First-principles data

PBEsol run on Li₂YZr₂N₄ (R3̄m, no. 166) finished: density = 5.59 g/cm³, energy above competing phases = 5 meV/atom, states at Fermi level = 0.12 per eV per atom
r2SCAN run on SrRu2O6 (P-31m) finished: density = 5.17 g/cm³, energy above competing phases = -46 meV/atom, cohesive energy = 5.16 eV/atom
r2SCAN run on ordered SnTe₀.₂S₀.₈ (Cmc2₁, no. 36) finished: density = 5.08 g/cm³, energy above competing phases = 24 meV/atom, cohesive energy = 3.46 eV/atom
r2SCAN run on Ta2H3 (Pn-3m) finished: density = 13.74 g/cm³, cohesive energy = 4.69 eV/atom, states at Fermi level = 0.303 per eV per atom
r2SCAN+rVV10 run on OsTe3 (Pnnm) finished: density = 9.19 g/cm³, energy above competing phases = 71 meV/atom, cohesive energy = 4.07 eV/atom, states at Fermi level = 0.38 per eV per atom
r2SCAN run on Sc₂RuN (I4mm, no. 107) finished: density = 6.04 g/cm³, energy above competing phases = 92 meV/atom, cohesive energy = 6.06 eV/atom, states at Fermi level = 0.60 per eV per atom
r2SCAN run on ordered Sn₀.₅Ge₀.₅Te (P6₃mc, no. 186) finished: density = 5.67 g/cm³, energy above competing phases = 10 meV/atom, cohesive energy = 3.06 eV/atom
r2SCAN run on Li₂HfWN₄ (Pc, no. 7) finished: density = 7.42 g/cm³, energy above competing phases = 9 meV/atom, cohesive energy = 5.72 eV/atom
r2SCAN+rVV10 run on Ir₃Ge₂Te (P2₁/c, no. 14) finished: density = 13.86 g/cm³, energy above competing phases = 103 meV/atom, cohesive energy = 5.77 eV/atom
r2SCAN run on W₄NiP₅ (P6₃/mmc, no. 194) finished: density = 11.22 g/cm³, energy above competing phases = 2 meV/atom, cohesive energy = 5.80 eV/atom, states at Fermi level = 0.31 per eV per atom
r2SCAN run on Be2GeS4 (I-42m) finished: density = 2.95 g/cm³, energy above competing phases = 37 meV/atom, cohesive energy = 4.16 eV/atom
r2SCAN run on Cs₂BaHgSiTe₅ (Pnma, no. 62) finished: density = 5.13 g/cm³, cohesive energy = 2.93 eV/atom